Crystal; System; Method; Remark; Number of free carriers per dopant in the host's bands
bulk AlP (F-43m) in which O substitutes for 6.25% of the P (N_O = 1.5×10²¹ cm⁻³); periodic array of neutral dopants, at the undoped r2SCAN lattice, site symmetry 3m, no spin-orbit coupling; TASK on r2SCAN geometries; "not checked against measurements; one dopant per cell can't show mixed charge states"; 0.00
P63mc phase of AlN incorporating 1.3×10²¹ Y atoms per cm³ in place of 2.78% of its Al atoms; periodic array of neutral dopants, at the undoped r2SCAN lattice, no spin-orbit coupling; TASK on r2SCAN geometries; not checked against measurements; 0.00